Simulation summary

Crystal, System, Functional, Remark, Result
"Si(100)-(2×1), with one H on each dimer atom", "etch step (*Si)2Si(OH)2 + H2O(g) + H2O(g) → (*Si)Si(OH)3 + *SiH + H2O(g) (H2O breaking the Si-Si back bond, with a second H2O as the proton's relay; once the site has reacted with 1 H2O), 1.18 nm² cell", transition-state theory on r²SCAN+rVV10, this method missed its lab check on barriers, "log10 of the rate constant of crossing the barrier in s⁻¹ (from the adsorbed state, 25 °C) -11.7; log10 of the rate constant of crossing the barrier in s⁻¹ (from the adsorbed state, 250 °C) -2.0; log10 of the rate constant of crossing the barrier in s⁻¹ (from the adsorbed state, 600 °C) 3.2"
low-cristobalite SiO2(101) carrying 4.9 single (Q³) SiOH groups per 100 Å², "reaction O-SiH3* + NH2 → O-SiH2* + NH3 (hydrogen abstraction by a radical; following O-H* + SiH3(NiPr2) → O-SiH3* + HNiPr2; the grafted Si is bonded to one O of the surface), cell area 1.63 nm²", transition-state theory on HSE06-D3(BJ)//r²SCAN+rVV10, not checked against measurements; depends by tenths of an eV on whether the radical is hydrogen-bonded; depends on whether the radical takes a hydrogen bond, "log10 of the rate constant of crossing the barrier in s⁻¹ (from the adsorbed state, 300 °C) 9.5; log10 of the rate constant of crossing the barrier in s⁻¹ (from the adsorbed state, 400 °C) 9.7"